Computed values

r2SCAN predicts that orthorhombic lithium magnesium gallium oxide (LiMgGa₁₀O₁₆) (#20) has a minimum plasma frequency over all directions of 2.57 eV, a maximum plasma frequency over all directions of 2.73 eV, a ħω_p,a of 2.57 eV, an unscreened plasma frequency along b of 2.59 eV, a plasma frequency along the c axis of 2.73 eV and a root-mean-square Fermi speed ⟨v_F²⟩^(1/2) of 8.04 10⁵ m/s.